First-principles data

With LAK on r²SCAN geometries, we obtain for heavily Al-doped In₂O₃ (Ia-3) with 3.12% substitution on the In sublattice (9.5×10²⁰ cm⁻³) (periodic array of neutral dopants, site beside 6 O, at the undoped r2SCAN lattice, site symmetry -3, no spin-orbit coupling) (remark: not checked against measurements; another form is close in energy, and other methods may prefer it) an energy separation of filled and empty bands in the doped crystal at the calculated k-points of 1.886 eV.